Simulation summary

DFT (PBEsol) run on trigonal Cu2CaP2 [#164] (remark: without LO-TO splitting) finished: highest phonon wavenumber at q = 0 (without LO–TO splitting) = 327 cm⁻¹
DFT (PBEsol) run on trigonal Al2Ga4P5Sb [#156] (remark: without LO-TO splitting) finished: highest phonon wavenumber at q = 0 (without LO–TO splitting) = 435 cm⁻¹
DFT (r2SCAN) run on Nb2GaP [R-3m] (remark: without LO-TO splitting) finished: highest phonon wavenumber at q = 0 (without LO–TO splitting) = 415 cm⁻¹
SevenNet-0 (machine-learned potential) run on rhombohedral Ni3Cd2Si [#166] (remark: without LO-TO splitting) finished: highest phonon wavenumber at q = 0 (without LO–TO splitting) = 342 cm⁻¹